First-principles data

The (010) surface of TaW in Cmmm was studied in the study of adsorption in BEEF-vdW (on RPBE's structures), where its BEEF-vdW ensemble uncertainty in the O adsorption energy equals 0.17 eV, its BEEF-vdW ensemble uncertainty in the N adsorption energy equals 0.15 eV and its BEEF-vdW ensemble uncertainty in the adsorption energy difference between N and O equals 0.21 eV.
Within r²SCAN, a (121) slab of RhHoO3 perovskite is found to have a specific surface energy of 1.85 J/m².
Ga3Cu2Zr2 in I4/mmm was studied in r²SCAN, where its rigidity modulus equals 32 GPa and its tensile modulus equals 89 GPa.
Within r2SCAN+rVV10, AuBiCl6 in P-1 is found to have a volumetric mass density of 4.86 g cm⁻³, a signed distance to the hull of all other phases (positive above) of -36 meV per atom and an atomisation energy per atom of 2.66 eV atom⁻¹.
Within HSE06 (on a learned potential's structures, which DFT didn't relax again where its forces were small, with any size correction from that potential's own relaxations, and in HSE06's lattice), Cr2GeO5 in Cmcm is found to have a HSE06 migration barrier of interstitial Cu along the lowest-energy path of 0.73 eV.
A (010) slab of PbNi2Tm2 in Cmmm was studied in RPA, on RPBE's structures, where its CO adsorption energy (RPA) equals -1.72 eV.
Within r²SCAN, IrTi5 in C2/m (remark: the magnetic order is undecided) is found to have a largest atomic magnetic moment of 0.28 μ_B, a magnetization of 0.00 T, a magnitude of the spin polarization at the Fermi level of 0.00 % and an energy advantage of parallel spin alignment over the best alternative arrangement of -4 meV per magnetic atom.
The (10-10) surface of LaPdPb in P-62m was studied in r²SCAN, where its work function equals 3.64 eV.
The (100) surface of Gd3AlC in Pm-3m was studied in r²SCAN (remark: on the Gd2C side of (100), with the saddle 0.14 eV below the gas), where its Ea(NH3(g) dissociative adsorption, r2SCAN) equals 0.00 eV.
Within HSEsol, Sn8Ba15KTe24 in P1 is found to have a volumetric mass density of 5.41 g cm⁻³ and a signed distance to the hull of all other phases (positive above) of 66 meV per atom.
Within r2SCAN+rVV10, a (151) slab of Pb2Au3 in Fdd2 is found to have a specific surface energy of 0.81 J/m².
Within r2SCAN0, Hg7CuRb16F32 in Pmmm is found to have a volumetric mass density of 5.15 g cm⁻³ and a signed distance to the hull of all other phases (positive above) of 9 meV per atom.
A (110) slab of PdLi2Ge in F-43m was studied in r2SCAN+rVV10, where its specific surface energy equals 1.08 J/m².
Within G0W0@r2SCAN, HgAg2GeSe3S in Cm is found to have a calculated direct–fundamental quasiparticle gap difference (G₀W₀, electron–hole interaction neglected) of 0.00 eV.
A (114) slab of Ga5Pd2Sc5 in Immm was studied in r²SCAN, where its work function equals 3.99 eV.
Within a learned potential (on structures that it relaxed and DFT didn't), MgBaO2 in P3_121 (ion: H, by: interstitial, directions: 1) is found to have an Em (H_i, lowest-barrier path, MLIP) of 0.58 eV.
HfZrN2 in R-3m was studied in r²SCAN, where its incompressibility equals 270 GPa.
Within HSE06, Rb3CoF6 in Fm-3m is found to have a calculated electronic band gap of 5.57 eV.
Within r²SCAN, quaternary Heusler MnCoNiSn in F-43m is found to have an E_form of -0.22 eV atom⁻¹.
In the lab, NaSbO3 (R-3) shows a band gap of 3.6 eV (ilmenite). Within HSE06, ilmenite NaSbO3 in R-3 is found to have a calculated electronic band gap of 4.75 eV.
platinum digermanide in Pnnm was studied in r²SCAN, where its rigidity modulus equals 61 GPa and its tensile modulus equals 158 GPa.
Within r2SCAN+rVV10, Cu11La3 in Immm is found to have a rigidity modulus of 32 GPa and a tensile modulus of 86 GPa.
Within r²SCAN, Al6Zr10O in P-31m is found to have an incompressibility of 107 GPa.
Within r2SCAN+rVV10, In5As3S3 in Cm (elements: metals) (remark: another defect is cheaper) is found to have a formation energy E_f of the most favorable swap defect between two different elements of 2.77 eV.
In2Mg6Sr in P4/mmm was studied in r²SCAN, where its V/N equals 25.8 Å3/atom.
IrY2Si in Amm2 was studied in r²SCAN, where its formation energy E_f of the most favorable swap defect between two different elements equals 0.61 eV.
Ti12Ga3Ge in Pmmm was studied in r²SCAN, where its E_form equals -0.36 eV atom⁻¹.
A neutral vanadium vacancy (Vac_V) in VTi2O4 in C2/m (in the vanadium-rich limit) was studied in r2SCAN+U, where its formation energy E_f equals -1.52 eV.
A single tellurium impurity atom in Ni4Co25 in I-43m was studied in r²SCAN, where its enthalpy of solution of Te equals 1.35 eV, its enthalpy of solution of Te at saturation equals 1.68 eV and its misfit volume of Te equals 9.0 Å³.
Within r²SCAN, W5V3 in P4/mmm is found to have a rigidity modulus of 99 GPa and a tensile modulus of 266 GPa.
Ni2Te in Cmcm was studied in r2SCAN+rVV10, where its V/N equals 17.4 Å3/atom.
SnPd15La16Sb32 in I-42m (element: Sn) was studied in r2SCAN+rVV10, where its ¹¹⁹Sn ΔδIS (max − min over sites) equals 0.00 mm/s and its ¹¹⁹Sn quadrupole splitting equals 0.31 mm/s.